Calculations on the gas-phase dissociative ionization e⁻ + TiCl(NH2)3 → Ti(NH2)3⁺ + Cl + 2 e⁻ with ωB97M-V//ωB97X-D3(BJ) (remark: not checked against measurements) yield a 0 K thermochemical threshold energy of 10.87 eV.
With r2SCAN+rVV10, we obtain for SiH2(NEt2)2 adsorbed on fluorinated monoclinic HfO2(-111), with 18.3 F per nm² (coverage 0.57 per nm², intact) (remark: the surface is metastable, as it has a lower form; a bond of the surface opens) a shortest adsorbate–surface N–Hf distance of 2.26 Å, a largest-magnitude change in Si-N bond length on adsorption (signed) of 0.181 Å, a largest-magnitude change in C-N bond length on adsorption (signed) of 0.067 Å and a largest-magnitude change in Si-H bond length on adsorption (signed) of -0.026 Å.